KHCl2 (space group I4/mcm) / LDA / me* 0.40 mₑ
TaPbNO2 (space group P4mm) / HISS+SOC / me* 0.38 mₑ
Ca2ZnS3 (space group P-3m1) / BLYP / me* 0.29 mₑ
SnTeS4 (space group P2/m), +1.5% shear deformation between [100] and [010] / N12 / me* 0.51 mₑ